Calculated properties

Formula; Case; Functional; Remark; Result
bare W(110) plus 14.2 F/nm²; one impact of a neutral 15 eV Ar atom, incident along the normal, on a line that passes 1.68 Å from F 1.6 Å above the top and 1.37 Å from F 1.3 Å above the top, slab at 0 K; r²SCAN molecular dynamics; "not checked against measurements; one trajectory, not a mean"; no. of slab bonds still broken at the end 0.00
adsorbate-free monoclinic ZrO2(-111); one impact of a neutral 25 eV Ar atom, incident along the normal, aimed at a point 0.1 Å from the highest Zr atom, on a line that passes 1.71 Å from O at the top and 0.10 Å from Zr 0.9 Å below the top, slab at 0 K; r²SCAN molecular dynamics; "not checked against measurements; one trajectory, not a mean"; number of lost slab bonds between the atoms that remain, after relaxing 0.00